Calculated properties

- YSc2In2N5 (R3m), +2.4% (0001) biaxial strain: AM05 calculated smallest direct gap 1.247 eV